gaseous OsOF2⁺, cation of: difluorooxoosmium by ωB97M-V//ωB97X-D3(BJ) -> ground-state 2S + 1 value 2
isolated neutral He–B atom pair, most stable electronic state found by scalar-relativistic r2SCAN -> energy difference ΔE between the second-lowest and lowest electronic configurations found at a separation of 0.1 Å 0.93 eV, energy difference ΔE between the second-lowest and lowest electronic configurations found at a separation of 0.125 Å 0.17 eV, energy difference ΔE between the second-lowest and lowest electronic configurations found at a separation of 0.15 Å 0.80 eV, energy difference ΔE between the second-lowest and lowest electronic configurations found at a separation of 0.2 Å 0.67 eV, energy difference ΔE between the second-lowest and lowest electronic configurations found at a separation of 0.25 Å 0.26 eV, energy difference ΔE between the second-lowest and lowest electronic configurations found at a separation of 0.3 Å 0.07 eV
hydroxylated (010)-oriented β-Ga2O3 surface with 5.8 × 10¹⁴ terminal and 5.8 × 10¹⁴ bridging OH per cm², band of the antisymmetric Ga-O stretch of OH bonded to two Ga (mixed with the skeletal bend at OH bonded to two Ga; Ga-O stretch of OH bonded to Ga; 8 modes per cell), supercell cross-section 1.4 nm² by r2SCAN+rVV10 (remark: noisy force constants; less sure, as it couples to atoms that were held) -> contrib. of named motion to band 57 %
amorphous InGaZnO4 with 6.9 OH per nm², surface Zn atom (bonded to 3 O, and to Cl of the adsorbate; 3.4 Å below the adsorbate-free surface's top heavy atom) beside intact adsorbed BCl3, coverage 0.86 per nm² by r2SCAN+rVV10 (remark: one small patch, and a learned potential made the glass; the surface is metastable, as it has a lower form; a bond of the surface opens) -> shortest Zn-O bond distance 1.86 Å, d_max(Zn–O) 2.03 Å, Zn–Cl bond length to the adsorbate 2.42 Å
gas-phase reaction TaO(NEt2)3 → TaO(NEt2)2 + NEt2 by a collision-limit estimate on ωB97M(2)//PBE0-D3(BJ) (remark: not checked against measurements) -> log10 of the upper-bound first-order rate constant (s⁻¹) in the high-pressure limit at 200 °C -22.0, log10 of the upper-bound first-order rate constant (s⁻¹) in the high-pressure limit at 300 °C -14.5, log10 of the upper-bound first-order rate constant (s⁻¹) in the high-pressure limit at 400 °C -9.2
the gas-phase dissociation OsO2Cl⁺ → OsO2 + Cl⁺ by ωB97M-V//ωB97X-D3(BJ) (remark: not checked against measurements) -> D(0 K) 7.08 eV
Al in place of Hf paired with a vacancy of O at the 180° domain wall on (010) in polar orthorhombic (Pca21) Hf0.5Zr0.5O2, with the tetragonal pattern reversed and the polar layers in register, which is locally Pbca, cations ordered in planes that alternate along c, charge +1, defect at (0, 0, 0) and (-0.25, -0.25, 0.25) of the non-polar parent's cell, 3-fold O site, one defect per 53 Å² of wall, wall moving with oxygen crossing the cation plane by HSE06 on r2SCAN+rVV10 geometries (remark: not checked against measurements) -> domain-wall motion barrier without the defect, for the same wall area 0.849 eV
SiMe2(NMe2)2 adsorbed on bare monoclinic HfO2(-111), associative (non-dissociative) adsorption at 0.76 nm⁻² by r2SCAN+rVV10 (remark: at best metastable, as a reacted form is lower in r2SCAN+rVV10) -> substrate deformation energy E_def,sub 0.36 eV, adsorbate distortion energy 0.73 eV, interaction energy of the deformed adsorbate and surface -2.93 eV, non-local van der Waals contribution to the adsorption energy -0.80 eV
a-Al2O3 (7.2 OH/nm²), reaction [C4H9O3P]H* + Mo(NtBu)2(NMe2)2 → [C4H9O3P]Mo(NtBu)2(NMe2)* + HNMe2 (Mo(NtBu)2(NMe2)2 = bis(tert-butylimido)bis(dimethylamido)molybdenum) at a full inhibitor layer of butylphosphonic acid (bound by BuPO3H2 + OH* → PC4H10O3* + H2O; 5.4 per nm²), less one molecule per cell,, cell footprint 1.11 nm², gas pressure set to 10 Pa by transition-state theory on optB88-vdW//r2SCAN+rVV10 (remark: not checked against measurements; an upper limit; one patch of a glass that a learned potential made; the reference layer relaxed to a lower form; the slab has a lower form; with estimated vibrations) -> log10 of the reactive sticking coefficient at 250 °C 0.0
GeH2I⁺ formation from gas-phase GeH3I (e⁻ + GeH3I → GeH2I⁺ + H + 2e⁻) by r2SCAN-D4//ωB97X-D3(BJ) (remark: not checked against measurements) -> thermodynamic threshold energy at 0 K 11.10 eV
Ir (No. 225), constant hydrostatic P = −2 GPa, tension ∥ [111], other σij relaxed, σ and ε referenced to the state under P alone by r2SCAN meta-GGA (remark: past the first instability in r2SCAN) -> lateral strain in the [1-10] direction at 22.5% elongation -3.1 %
α-quartz SiO2(0001) (9.7 geminal silanols per nm²) with adsorbed F2, coverage 0.70 per nm², reacted: split into OHF (with OH from the surface, unbound) and F (on Si), 1 F-F bond opened by rev-vdW-DF2//r2SCAN+rVV10 (remark: the same calculation in r2SCAN+rVV10 missed its lab check; other products may be lower) -> adsorption energy of the reacted state relative to the gas-phase molecule (negative if exothermic) -1.74 eV
gaseous SiFBr2I, name: dibromofluoroiodosilane by ωB97X-D3(BJ) -> vibrational zero-point energy 0.188 eV, lowest normal-mode frequency (harmonic) 89 cm⁻¹, highest harmonic frequency ω_max 923 cm⁻¹
the gas-phase dissociative electron attachment e⁻ + CrO2(OH)2 → CrO2(OH)⁻ + OH by B2GP-PLYP-D3(BJ)//ωB97X-D3(BJ) (remark: not checked against measurements; the double hybrid and the other functionals disagree) -> thermodynamic threshold energy at 0 K 2.34 eV
gas-phase reaction VO(OtBu)3 → VO(OH)(OtBu)2 + Me2C=CH2 by ωB97M-V//PBE0-D3(BJ) (remark: not checked against measurements) -> heat of reaction at 298 K (ΔH, negative if exothermic) 77.9 kJ mol⁻¹, ΔrG (298 K, 1 bar) 18 kJ mol⁻¹, ΔrG (500 K, 1 bar) -25 kJ mol⁻¹, ΔrG (700 K, 1 bar) -67 kJ mol⁻¹
the second transition state in the aqueous cleavage of the Si-Si bond of Si(SiH3)2(OH)-SiH3 (a cluster model of silicon) by HF, 3 further explicit waters, etchant at 1 mol/L, associative path; at this point: Si-Si breaks and 2 H transfers by ωB97M-V/SMD//B3LYP-D4 -> WBI(Si–Si_leaving) 0.06, net atomic charge of the silicon centre from intrinsic atomic orbitals 1.10 e, q_IAO(leaving Si) -0.25 e
lanthanum-doped wurtzite Al0.83Sc0.17N (8.33% of cation sites), zero stress, one Al36Sc8La4N48 special quasirandom structure (SQS) by r2SCAN meta-GGA -> basal-plane static dielectric constant at fixed strain 10.35, εzz (static, z ∥ c) at constant strain 13.44
c-CCHCH2CHCHCHCHCH/Cu(111) by rev-vdW-DF2 -> d_min(C–Cu), adsorbate C to surface Cu 2.00 Å, longest carbon-carbon bond length in the adsorbate 1.52 Å
CuAl2 (I4/mcm), Zn on Cu's site by RPBE + defect scattering theory (remark: not checked against measurements) -> average residual resistivity per at.% over crystal directions, dilute limit 0.271 μΩ cm per at.%
wurtzite AlN alloyed with Mg and Ta at 16.7% and 8.33% of the cation sites, respectively, film orientation (0001), -2% biaxial strain, single quasi-random Al36Mg8Ta4N48 supercell, lowest unconstrained path located for switching 48 formula units by r2SCAN+rVV10 (remark: not checked against measurements) -> ferroelectric switching barrier 89.8 meV per formula unit
a free-standing (100) film of 6 cation layers cut from polar orthorhombic (Pca21) Hf0.5Zr0.5O2, polar axis c, Hf and Zr in alternate planes, with 1 × (O replaced by 2 Cl) on each face per 26 Å² cell by r2SCAN+rVV10 (remark: not checked against measurements) -> mean bond distance from O to its 3 nearest-neighbor cations at the surface the polarization points away from 2.10 Å, mean atoms-in-molecules (AIM) charge per O atom bonded to 3 cations at the negative (P−) polar face -1.33 e
gas-phase EI fragmentation pathway AlCl2(PH3) + e⁻ → AlCl(PH3) + Cl⁺ + 2e⁻ by B2GP-PLYP-D3(BJ)//ωB97X-D3(BJ) (remark: not checked against measurements) -> thermodynamic threshold energy at 0 K 16.31 eV
bare W(110) slab, reaction PhPO3H2 → C6H6O3P* + H* (by O-H scission; PhPO3H2 = phenylphosphonic acid), simulation cell cross-section 1.13 nm² by r2SCAN+rVV10 (remark: not checked against measurements) -> energy of the adsorbed products relative to the separated reactants, with surface annealing -6.34 eV
N2 on Te's site in free-standing monolayer 2H-MoTe2 by r2SCAN+rVV10 -> favored charge state with the Fermi energy at the gap centre 0.00 e